Calculated properties

transition-state theory on r2SCAN+rVV10 predicts that the reaction O-H* + InMe3 → O-InMe2* + CH4 (InMe3 = trimethylindium) at a full inhibitor layer of (dimethylamino)trimethylsilane (bound by SiMe3(NMe2) + H* → SiC3H9* + C2H7N; 2.8 per nm²), less one molecule per cell, on amorphous SiO2 with 4.1 OH per nm² (1.45 nm² cell, gas at 10 Pa) (remark: not checked against measurements; one patch of a glass that a learned potential made; the slab has a lower form; with estimated vibrations) has a log10 of the net rate per site in s⁻¹, ignoring competing reactions (150 °C) of -1.2, a log10 of the net rate per site in s⁻¹, ignoring competing reactions (250 °C) of -1.3 and a log10 of the net rate per site in s⁻¹, ignoring competing reactions (350 °C) of -1.4.